Computed values

compound, system, method, remark, result
gaseous Co(PF3)2, name: bis(trifluorophosphine)cobalt, r2SCAN-D4//ωB97X-D3(BJ), not checked against measurements; the double hybrid and the other functionals disagree, vertical ionization potential 7.64 eV; IE_ad 6.90 eV; vertical first electron affinity 0.95 eV
gaseous ZnCl(OEt), -, PBE0-D3(BJ), -, "d(Zn-Cl), centre to ligand 2.067 Å; d(Zn-O), centre to ligand 1.756 Å; central Zn atomic charge from intrinsic atomic orbitals 1.38 e; Bader partial charge on the Zn centre 1.16 e"
Ta substituting for Al at the (101)[010] symmetric tilt grain boundary in θ-CuAl2, 4.34 solute atoms per nm², LAK + Landauer transport, the same calculation in r2SCAN missed its lab check on pure metals' clean boundaries; a lower structure of the clean boundary exists; may not be converged, solute-induced increase in specific grain boundary resistance 0.769 fΩ m²; area-normalized resistance 1.45 fΩ m²; mean electron reflectance 58.0 %; Landauer–Büttiker conductance per unit area 0.4016 ×10¹⁵ S/m²
free pair of neutral magnesium and thallium atoms, "lowest state identified, atoms colliding head-on, vs. initial relative kinetic energy", scalar-relativistic LDA, "not checked against measurements; lacks spin-orbit coupling, which matters here", minimum interatomic separation R_min in a collision at 1 eV 2.133 Å; minimum interatomic separation R_min in a collision at 3 eV 1.934 Å; minimum interatomic separation R_min in a collision at 10 eV 1.637 Å; minimum interatomic separation R_min in a collision at 30 eV 1.342 Å; minimum interatomic separation R_min in a collision at 100 eV 1.051 Å; minimum interatomic separation R_min in a collision at 300 eV 0.802 Å